DFT results

| crystal | symmetry | system | method | result |
|---|---|---|---|---|
| Ru8SiGe3 | P-6m2 | - | r2SCAN | spin polarization near E_F -38.99 %; maximum spin magnetic moment on a single atom 1.387 Bohr magnetons |
| Ca3NAs | Pnma | +1.5% isotropic strain within the (010) plane | PBEsol | distance from Ca to its farthest first-shell neighbor 2.410 Å; ε_zz (z normal to the (010) plane) -0.690 % |